DFT results

Within r2SCAN, CeN6Pm2Pr3 [C2/m] is found to have a permittivity at 633 nm (ε1) of 6.6 and a permittivity at 633 nm (ε2) of 4.6. HfIrPd2 [P4/mmm] was studied in r2SCAN, where its permittivity at 633 nm (ε1) equals 19 and its permittivity at 633 nm (ε2) equals 22.